Computed values

compound & case & functional & remark & result \\
\hline
carbon substituting for oxygen together with added fluorine near the amorphous SiO2/amorphous InGaZnO4 interface & 5.4 Å from interface 1 on the amorphous InGaZnO4 side & TASK & one site in one model; one charge is only metastable; includes a wider rearrangement of the stack; an unsure charge correction; the same calculation in HSE06 missed its lab check & transition level above valence band of amorphous InGaZnO4 (+5/+4) 3.94 eV \\
N_O near the a-Al2O3/a-InGaZnO4 interface & 0.2 Å from interface 1 on the amorphous InGaZnO4 side & HISS & one site in one model; the glass itself may hold the carrier; includes a wider rearrangement of the stack; its depth differs with its charge; the same calculation in HSE06 missed its lab check & transition level above valence band of amorphous InGaZnO4 (+5/0) 2.75 eV; transition level above valence band of amorphous InGaZnO4 (+4/-1) 2.90 eV \\